Calculated properties

| formula | space group | method | remark | result | lab value |
|---|---|---|---|---|---|
| strontium selenide | P63/mmc | HSE06 | - | calculated lowest direct bandgap 3.44 eV; bandgap calculated with spin–orbit coupling (SOC) 3.14 eV; calculated smallest direct gap including spin–orbit coupling (SOC) 3.29 eV | SrSe (NaCl type, Fm-3m): smallest direct gap 4.47 eV (single crystal, 2 K, direct gap at X point), band gap 3.81 eV (single crystal, 2 K, indirect, X conduction band to Gamma valence band) |
| CoGaRuY2 | Imm2 | r2SCAN | metallic, and in good metals electrons carry most of the heat | bulk-to-shear modulus ratio 3.08; P-wave velocity V_P 4.45 km s⁻¹; S-wave velocity V_S 2.12 km s⁻¹; average acoustic velocity 2.38 km s⁻¹; Θ_D 264 K; lower limit of lattice thermal conductivity 0.67 W/(m·K) | - |
| GeLi4Se4 | Cmcm | r2SCAN | - | band gap E_g neglecting spin-orbit coupling (r2SCAN) 1.77 eV | - |
| C13H23N3O3 | P1 | r2SCAN+rVV10 | - | second-order elastic constant C44 8.3 GPa; second-order elastic constant C55 4.0 GPa; second-order elastic constant C66 5.9 GPa; second-order elastic constant C14 -2.7 GPa; second-order elastic constant C15 -1.3 GPa; second-order elastic constant C16 0.5 GPa | - |
| CsF5Tc | Pmc21 | r2SCAN | - | m_e* (DOS) 19 m0; electron effective density of states (Nc) at 300 K 2e+21 cm⁻³; CB1–CB2 separation within the CBM spin channel 0.06 eV; density of states effective mass of holes 41 m0; valence band effective density of states N_v at 300 K 6.6e+21 cm⁻³; spacing between the uppermost valence band and the next one of like spin 0.00 eV | - |
| Cl4KMn | C2/c | r2SCAN+U+rVV10 | - | formation energy relative to the convex hull 52 meV atom⁻¹; density ρ 2.29 g/cm3 | - |
| C12H11Cl3N3Ru | P-1 | r2SCAN+rVV10 shifted to the HSE06 gap | - | calculated absorption onset relative to the band gap 0.03 eV; E_onset (direct absorption, α = 10/μm) 3.42 eV; absorption coefficient at 589 nm from direct transitions 1.8 per μm; ideal PCE at 0.5 μm absorber thickness (direct transitions only) 6.9 % | - |
| Ba5LiNb4O15 | R-3m | r2SCAN | - | ω_p 1.46 eV; square root of the mean-square Fermi velocity 3.37 ×10⁵ m/s; interconnect figure of merit ρλ 80.8 ×10⁻¹⁶ Ω m²; lowest free-carrier plasma energy 0.31 eV; largest principal value of ω_p 1.77 eV; ρ_0λ along the best axis 55.1 ×10⁻¹⁶ Ω m² | - |